Task: estimate the r2SCAN result for the (051) surface of orthorhombic TiTa2Fe2CoAs3 [No. 44] (without spin polarization) (remark: may be polar).
Answer: surface energy 2.3 J/m2

Task: estimate the r2SCAN+U result for the (130) surface of NdCuO3 [Pnma] (remark: may be polar).
Answer: surface energy 1.3 J/m2